| compound | case | functional | length of the newly formed Mo-Si bond in the product [Å] |
|---|---|---|---|
| Si(100)-(2×1), with one H on each dimer atom | reaction Si-H* + MoO2Cl2 → Si-MoO2Cl* + HCl (ligand exchange on a hydrogen-ended surface), 1.18 nm² cell | r2SCAN+rVV10 | 2.55 |